Computed values

Formula, Space group, Case, Theory, Number of surviving Mg vacancies, Number of surviving O vacancies, "Residual misplaced atom count (interstitial, shifted or anti-site)", N_repl (same-species replacements), Final PKA displacement [Å]
cubic MgO, Fm-3m, "primary O recoil, single 20.6 eV recoil event in a 184-atom cell at 0 K, 6-fold Mg coordination, launched ~3° from [110] and 44° from the vector to a bonded neighbour, initial line of flight passing 0.2 Å from the O atom 3.0 Å ahead", r2SCAN molecular dynamics, 0.00, 1, 2, 1, 2.9